Computed values

hydroxylated m-HfO₂(-111) with 2.3 terminal and 2.3 bridging OH groups per nm², band of the Mo-C stretch of C bonded to Mo and O (mixed with the skeletal bend at C bonded to Mo and O; the lower in wavenumber of 2 such; one mode per cell) at the reacting site after the step Mo(CO)6 → Mo(CO)5* + CO, computational cell 1.3 nm² in area | PBEsol (remark: not checked against measurements; the product may have lower forms) | infrared intensity I_⊥ (per cell, field perpendicular to the surface plane): 1.0 km/mol